DFT results

Task: estimate the r2SCAN+rVV10//rev-vdW-DF2 result for Ni(iPr-amd)2 adsorbed on Ni/Si-terminated NiSi(111) (iPr-amd: N,N'-diisopropylacetamidinate) (remark: the same calculation in rev-vdW-DF2 missed its lab check).
Answer: binding energy to the surface (negative if bound) -3.88 eV and E_f (vs. Ni(s), CH4(g), NH3(g), H2(g)) 12.96 eV

Task: estimate the HSE06-D3//r2SCAN+rVV10 result for adsorption structure of BF3 on dehydrated a-SiO2 bearing 1.4 free OH nm⁻² and strained, surface-exposed silicon atoms (coverage 0.69 per nm², intact) (remark: the same calculation in r2SCAN+rVV10 missed its lab check; one small patch, and a learned potential made the glass; the surface is metastable, as it has a lower form; at best metastable, as a reacted form is lower in r2SCAN+rVV10).
Answer: ΔE_ads (negative means binding) -0.68 eV

Task: estimate the HSE06-D3//r2SCAN+rVV10 result for Si2H6 adsorbate on monoclinic HfO2(001) bearing 7.6 bridging F per nm² from fluorination (coverage 0.95 per nm², intact) (remark: not checked against measurements; one of several forms of this termination; the surface is metastable, as it has a lower form).
Answer: ΔE_ads (negative means binding) -0.72 eV

Q: What does vdW-DF2 give for HCHO adsorbed on bare CoSi2(111), ending in a Si-Co-Si trilayer (coverage 0.91 per nm², intact) (remark: not checked against measurements)?
A: The ΔE_ads (negative means binding) is -0.80 eV.

Task: estimate the rev-vdW-DF2 result for SiF4/Ti5Si3(0001) with mixed Si/Ti termination (remark: this method missed its lab check; the program warned about an electronic state).
Answer: binding energy to the surface (negative if bound) -1.47 eV and formation energy w.r.t. HF(g) + SiH4(g) + H2(g) -6.62 eV

Q: What does CCSD(T)-corrected RPA+rSE//r2SCAN+rVV10 give for acetic acid adsorbed on Si(100)-(2×1), with one Cl on each dimer atom (coverage 0.85 per nm², intact) (remark: not checked against measurements)?
A: The ΔE_ads (negative means binding) is -0.28 eV.

Task: estimate the RPBE-D3//r2SCAN+rVV10 result for Pt(MeCp)Me3 adsorbed on a free monolayer of MoS2, with one top S in 16 missing (coverage 0.72 per nm², intact) (remark: not checked against measurements; a bond of the surface opens).
Answer: ΔE_ads (negative means binding) -0.75 eV

Task: estimate the RPBE//rev-vdW-DF2 result for cod adsorbed on Ir(111) (cod: 1,5-cyclooctadiene) (remark: the same calculation in rev-vdW-DF2 missed its lab check).
Answer: binding energy to the surface (negative if bound) 0.05 eV and energy of formation from CH4(g) and H2(g) 9.34 eV

Task: estimate the r2SCAN+rVV10 result for SiHMe3 adsorbed on Ge(100)-(2×1), with one H on each dimer atom (coverage 0.78 per nm², intact) (remark: not checked against measurements).
Answer: ΔE_ads (negative means binding) -0.30 eV

Q: What does optB88-vdW//rev-vdW-DF2 give for the Al(N(CH3)2)2I adsorbate on the (111) face of Al3Sc terminated by aluminum and scandium (remark: the same calculation in rev-vdW-DF2 missed its lab check; some starts fell apart, so it may be short-lived)?
A: The binding energy to the surface (negative if bound) is -2.30 eV and the ΔE_f (vs. Al(s), CH4(g), NH3(g), HI(g), H2(g)) is -0.31 eV.

Task: estimate the rev-vdW-DF2//r2SCAN+rVV10 result for Cl/α-Al2O3(0001) (bare surface) (coverage 0.73 per nm²) (remark: not checked against measurements; the gap nearly closes, so it's sensitive to the cell and method).
Answer: ΔE_ads (negative means binding) -1.99 eV and adsorption energy with respect to 1/2 Cl2(g) -0.57 eV

Q: What does RPBE//rev-vdW-DF2 give for BHCl2 adsorbed on Mo(110) (remark: the same calculation in rev-vdW-DF2 missed its lab check)?
A: The binding energy to the surface (negative if bound) is -1.43 eV and the formation energy w.r.t. HCl(g) + BH3(g) + H2(g) is -3.05 eV.

Task: estimate the r2SCAN+rVV10//rev-vdW-DF2 result for MoO2Cl2 adsorbed on Si-terminated Mo5Si3(110) (remark: the same calculation in rev-vdW-DF2 missed its lab check).
Answer: binding energy to the surface (negative if bound) -3.02 eV and E_f (vs. Mo(s), HCl(g), H2O(g), H2(g)) -3.34 eV

Task: estimate the r2SCAN+rVV10 in VASP result for pyridine adsorbed on bare rutile TiO2(110) (coverage 0.87 per nm², intact) (remark: depends on the slab's thickness).
Answer: ΔE_ads (negative means binding) -1.52 eV

Task: estimate the HSE06-D3//r2SCAN+rVV10 result for acetylacetone (enol) adsorbed on diamond(100)-(2×1), with one H on each dimer atom (coverage 0.99 per nm², intact) (remark: not checked against measurements).
Answer: ΔE_ads (negative means binding) -0.50 eV

Q: What does r2SCAN+rVV10 give for Ti(OMe)4 adsorbed on bare cubic TaN(100), distorted (coverage 0.65 per nm², intact) (remark: this method missed its lab check; the thin slab distorts; counts from the monomer, though the vapour can be largely dimers; the surface is metastable, as it has a lower form)?
A: The ΔE_ads (negative means binding) is -5.31 eV.

Task: estimate the rev-vdW-DF2 result for Al(CH3)3 adsorbed on Al/Ni-terminated NiAl(110) precovered with 1.8 (Cp) per nm² (1.64 nm² cell) (remark: this method missed its lab check on clean surfaces).
Answer: binding energy to the surface (negative if bound) -0.89 eV

Q: What does r2SCAN+rVV10 give for Hf(NMe2)4 adsorbed on TiN(111), with a full layer of O in the places of the next N, and H on one O in three (coverage 0.62 per nm², intact) (remark: not checked against measurements; an idealized termination; at best metastable, as a reacted form is lower in r2SCAN+rVV10)?
A: The ΔE_ads (negative means binding) is -0.92 eV.

Q: What does RPA@PBEsol//r2SCAN+rVV10 give for β-Si3N4(0001) with 6.0 Si-H and 6.0 NH per nm² and adsorbed H2S (coverage 0.67 per nm², intact) (remark: not checked against measurements)?
A: The ΔE_ads (negative means binding) is -0.19 eV.

Task: estimate the r2SCAN+rVV10 result for H2S adsorbed at the bare (100) facet of ZrN (coverage 0.73 per nm², intact) (remark: this method missed its lab check; the program warned about an electronic state; at best metastable, as a reacted form is lower in r2SCAN+rVV10).
Answer: ΔE_ads (negative means binding) -0.67 eV

Q: What does r2SCAN+rVV10 give for CO2 adsorbed on Si0.5Ge0.5(100)-(2×1), with one Cl on each dimer atom (coverage 0.82 per nm², intact) (remark: not checked against measurements; one random arrangement of the alloy)?
A: The ΔE_ads (negative means binding) is -0.15 eV.

Q: What does RPBE//rev-vdW-DF2 give for CH4 adsorbed on Al-terminated θ-CuAl2(001) precovered with 4.1 CH3 per nm² (1.46 nm² cell) (remark: the same calculation in rev-vdW-DF2 missed its lab check on clean surfaces; the surface itself rearranges)?
A: The binding energy to the surface (negative if bound) is -0.02 eV and the ΔE_ads relative to the clean surface (positive = weaker adsorption) is -0.07 eV.

Task: estimate the rev-vdW-DF2 result for SiBr2 adsorbed on Si-terminated ZrSi2(021) (axes c < a < b) (remark: this method missed its lab check; some starts fell apart, so it may be short-lived).
Answer: binding energy to the surface (negative if bound) -2.38 eV and formation energy w.r.t. HBr(g) + SiH4(g) + H2(g) -2.60 eV

Q: What does rev-vdW-DF2 give for HF on Ru(0001) with 3.9 preadsorbed CO per nm² (1.02 nm² cell) (remark: this method missed its lab check on clean surfaces)?
A: The binding energy to the surface (negative if bound) is -0.44 eV.

Q: What does HSE06-D3//r2SCAN+rVV10 give for AlMeCl2 adsorbed on hydroxylated monoclinic ZrO2(-111), with 4.5 bridging OH per nm² (coverage 0.75 per nm², intact) (remark: not checked against measurements; counts from the monomer, though the vapour can be largely dimers; a bond of the surface opens)?
A: The ΔE_ads (negative means binding) is -3.65 eV.

Q: What does rev-vdW-DF2 give for CO2/RhAl(110) with mixed Al/Rh termination (remark: this method missed its lab check)?
A: The binding energy to the surface (negative if bound) is -0.48 eV and the formation energy w.r.t. H2O(g) + CH4(g) + H2(g) is 1.50 eV.

Q: What does optB88-vdW//rev-vdW-DF2 give for CH4/IrSi(011), Si-terminated, axes b < a < c (remark: the same calculation in rev-vdW-DF2 missed its lab check)?
A: The binding energy to the surface (negative if bound) is -0.19 eV.

Q: What does RPBE//rev-vdW-DF2 give for CH3CH2OH/W(110) (remark: the same calculation in rev-vdW-DF2 missed its lab check)?
A: The binding energy to the surface (negative if bound) is -0.27 eV and the formation energy w.r.t. CH4(g) + H2O(g) + H2(g) is 1.66 eV.

Q: What does ωB97M-V//r2SCAN+rVV10 give for atomic N adsorbed on fluorinated bixbyite Y2O3(111), with 3.1 bridging F per nm² (coverage 0.52 per nm²) (remark: not checked against measurements; a bond of the surface opens)?
A: The ΔE_ads (negative means binding) is -1.75 eV and the adsorption energy with respect to 1/2 N2(g) is 3.26 eV.

Task: estimate the rev-vdW-DF2 result for CH3CHCH2 on Rh(111) with 9.9 preadsorbed CO per nm² (1.01 nm² cell) (remark: this method missed its lab check on clean surfaces).
Answer: binding energy to the surface (negative if bound) -0.43 eV and ΔE_ads relative to the clean surface (positive = weaker adsorption) 0.84 eV

Task: estimate the RPBE-D3//r2SCAN+rVV10 result for PH3 adsorbed on GaN(0001), with NH2 on three in four of the top Ga atoms and NH3 on the rest (coverage 0.95 per nm², intact) (remark: not checked against measurements; the slab has an unscreened polarization field).
Answer: ΔE_ads (negative means binding) -0.21 eV

Q: What does rev-vdW-DF2 give for CH4/RuAl(100) (Al termination, CH3 precoverage 7.4 nm⁻²) (1.07 nm² cell) (remark: this method missed its lab check on clean surfaces)?
A: The binding energy to the surface (negative if bound) is -0.12 eV and the ΔE_ads relative to the clean surface (positive = weaker adsorption) is 0.00 eV.